DFT results

Task: estimate the r2SCAN+U+rVV10 result for Mo2O2BrCl5 (Pc, No. 7) (remark: the magnetic order is undecided).
Answer: maximum atomic magnetic moment μ_max 0.43 μB, saturation magnetisation μ_0M_s 0.10 T and lowest energy among non-FM spin configurations, referenced to FM 0.0 meV per magnetic atom

Task: estimate the r2SCAN+U result for ZnNi2ZrO5 (Cmcm, No. 63).
Answer: maximum atomic magnetic moment μ_max 1.65 μB, saturation magnetisation μ_0M_s 0.00 T and lowest energy among non-FM spin configurations, referenced to FM -36 meV per magnetic atom

Task: estimate the r2SCAN+rVV10 result for Sn2NbSiS6 (P-1, No. 2) (remark: the magnetic order is undecided).
Answer: maximum atomic magnetic moment μ_max 0.09 μB, saturation magnetisation μ_0M_s 0.01 T and absolute value of the spin polarization at EF 8 %

Task: estimate the DFT (r2SCAN) result for CaMn3O4 (I-42m).
Answer: maximum atomic magnetic moment μ_max 3.85 μB, saturation magnetisation μ_0M_s 0.00 T and lowest energy among non-FM spin configurations, referenced to FM -203 meV per magnetic atom

Q: What does DFT (r2SCAN) give for Sc4Si (C2/c, No. 15)?
A: The maximum atomic magnetic moment μ_max is 0.36 μB, the saturation magnetisation μ_0M_s is 0.00 T, the absolute value of the spin polarization at EF is 0.00 % and the lowest energy among non-FM spin configurations, referenced to FM is -4 meV per magnetic atom.

Task: estimate the DFT (r2SCAN) result for Ba3B2 (I4/mmm, No. 139) (remark: the magnetic order is undecided).
Answer: maximum atomic magnetic moment μ_max 0.07 μB, saturation magnetisation μ_0M_s 0.01 T and absolute value of the spin polarization at EF 51 %

Q: What does DFT (r2SCAN) give for CrAg (P4/mmm)?
A: The maximum atomic magnetic moment μ_max is 3.71 μB, the saturation magnetisation μ_0M_s is 0.00 T, the absolute value of the spin polarization at EF is 0.00 % and the lowest energy among non-FM spin configurations, referenced to FM is -451 meV per magnetic atom.

Q: What does DFT (r2SCAN) give for Zr2Cr3Si5 (P-4m2, No. 115)?
A: The maximum atomic magnetic moment μ_max is 2.42 μB, the saturation magnetisation μ_0M_s is 0.00 T, the absolute value of the spin polarization at EF is 0.00 % and the lowest energy among non-FM spin configurations, referenced to FM is -51 meV per magnetic atom.

Task: estimate the r2SCAN+rVV10 result for NiN2O2F4 (P-1, No. 2).
Answer: maximum atomic magnetic moment μ_max 1.69 μB, saturation magnetisation μ_0M_s 0.00 T and lowest energy among non-FM spin configurations, referenced to FM -89 meV per magnetic atom

Task: estimate the DFT (r2SCAN) result for Ba3NiTe4 (P4/nmm, No. 129).
Answer: maximum atomic magnetic moment μ_max 0.60 μB, saturation magnetisation μ_0M_s 0.00 T, absolute value of the spin polarization at EF 0.00 % and lowest energy among non-FM spin configurations, referenced to FM -18 meV per magnetic atom

Task: estimate the DFT (r2SCAN) result for MgNpRuO6 (P-1, No. 2) (remark: the magnetic order is undecided).
Answer: maximum atomic magnetic moment μ_max 1.04 μB, saturation magnetisation μ_0M_s 0.07 T and absolute value of the spin polarization at EF 34 %

Task: estimate the DFT (r2SCAN) result for La2TiAu4O2 (P-1, No. 2) (remark: the magnetic order is undecided).
Answer: maximum atomic magnetic moment μ_max 0.64 μB, saturation magnetisation μ_0M_s 0.04 T, absolute value of the spin polarization at EF 7 % and lowest energy among non-FM spin configurations, referenced to FM 0.0 meV per magnetic atom

Q: What does DFT (r2SCAN) give for Sr3V2MoGe3 (Pmma, No. 51) (remark: the magnetic order is undecided)?
A: The maximum atomic magnetic moment μ_max is 1.19 μB, the saturation magnetisation μ_0M_s is 0.03 T, the absolute value of the spin polarization at EF is 11 % and the lowest energy among non-FM spin configurations, referenced to FM is 2 meV per magnetic atom.

Task: estimate the r2SCAN+rVV10 result for SnNbSe4 (P3m1, No. 156) (remark: the magnetic order is undecided).
Answer: maximum atomic magnetic moment μ_max 0.61 μB, saturation magnetisation μ_0M_s 0.07 T, absolute value of the spin polarization at EF 70 % and lowest energy among non-FM spin configurations, referenced to FM 0.0 meV per magnetic atom

Task: estimate the r2SCAN+rVV10 result for ZnFeAl2Te6 (R-3m, No. 166).
Answer: maximum atomic magnetic moment μ_max 2.80 μB, saturation magnetisation μ_0M_s 0.00 T, absolute value of the spin polarization at EF 0.00 % and lowest energy among non-FM spin configurations, referenced to FM -39 meV per magnetic atom

Task: estimate the r2SCAN+rVV10 result for Ag2Ta2Se5 (P21/c).
Answer: maximum atomic magnetic moment μ_max 0.33 μB, saturation magnetisation μ_0M_s 0.00 T, absolute value of the spin polarization at EF 0.00 % and lowest energy among non-FM spin configurations, referenced to FM -10 meV per magnetic atom